Calculated properties

When monoclinic Ti3Na2O7 (P2_1/m) is calculated with HSE06, the calculated band gap is 4.8 eV. Experimentally, it has an optical gap of 3.7 eV (pristine, undoped, UV-vis diffuse reflectance). When orthorhombic ZnNi3La2 (Fmmm) is calculated with revTPSS, the net magnetic moment μ is 0.0 μ_B/atom. When rhombohedral AlPdBa2 (R3m) is calculated with r²SCAN+rVV10, the compression modulus is 16 GPa. When monoclinic VMn8Ca8Si7O32 (Cm) is calculated with HSE06, the calculated band gap is 3.0 eV. When tetragonal BiIn2Sb (I-42d) is calculated with r²SCAN+rVV10, the compression modulus is 42 GPa. We ran PBEsol on orthorhombic InBiBa4O8 (Cmmm) and found that its net magnetic moment μ is 0.0 μ_B/atom. We ran HSE06 on triclinic SnBa8Ge7O24 (P1) and found that its mean atomic volume is 17 Å3/atom. When monoclinic Al2Se3 (Cc) is calculated with r2SCAN, the high-frequency dielectric constant ε_∞ (r2SCAN) is 5.40. We ran r²SCAN+rVV10 on the (001) face of orthorhombic Pd2S3 (Pmmn) and found that its VBM depth below vacuum is 5.1 eV. When the (001) face of tetragonal Co9Si4B2 (I-42m) is calculated with r2SCAN, the surface energy per unit area is 2.1 J/m2. We ran DD-RSH-CAM with spin-orbit coupling on La2S3 (Pnma) and found that its offset of the lowest direct gap above the band gap calculated with DD-RSH-CAM is 0.00 eV. We ran r²SCAN+U on α-V2CoO6 and found that its shear modulus of elasticity is 39 GPa and its Young's modulus (Y) is 96 GPa. When arsenopyrite-type FeAsSe is calculated with HSE06, the calculated band gap is 1.1 eV. In experiments on it, the band gap is 0.6 eV (arsenopyrite type, ceramic, thermal gap, from resistivity at 600-900 K, resistivity vs temperature). We ran r2SCAN on La2ZnO4 (P42/ncm) and found that its calculated band gap is 1.9 eV. When cubic GaMnIr2 (Fm-3m) is calculated with r²SCAN, from the Fermi surface, the mean plasma energy ħω_p is 3.45 eV. We ran RPBE on the (001) face of tetragonal Fe2NdSi2 (I4/mmm) (slab: large) (remark: relaxed again to a c axis 6% shorter than its try's) and found that its DFT-RPBE adsorption energy E_ads of N is -0.26 eV. When Rh36IrSn23 (R3) is calculated with r2SCAN (remark: the magnetic order is undecided), the largest atomic magnetic moment is 0.71 μ_B, the net magnetization is 0.02 T, the absolute DOS spin polarization at E_F is 18 % and the energy of the lowest non-ferromagnetic order relative to the ferromagnetic state is 1 meV per magnetic atom. When rhombohedral LaKO2 (R-3m) is calculated with r2SCAN, the minimum site-exchange energy of two unlike atoms is 1.49 eV. When orthorhombic Ni2U4C5 (Pmmm) is calculated with r2SCAN, the net magnetic moment μ is 0.0 μ_B/atom. We ran r2SCAN on a neutral Cu vacancy in Cu2CdSiSe3S (Cm) and found that its M_tot(with vacancy) − M_tot(pristine) is 0.00 μ_B. When ZrNbTc (I4mm) is calculated with r2SCAN, the shear modulus of elasticity is 80 GPa and the Young's modulus (Y) is 208 GPa. We ran r²SCAN+rVV10 on Ho2CuGe4O12 (P-1) (remark: 4f moments left out; the magnetic order is undecided) and found that its net magnetic moment μ is 0.1 μ_B/atom. We ran optB86b-vdW on monoclinic Cu2Te3 (C2/m) and found that its net magnetic moment μ is 0.0 μ_B/atom. We ran r2SCAN on the (111) face of orthorhombic AlTiGe (Cmcm) and found that its surface energy per unit area is 1.4 J/m2.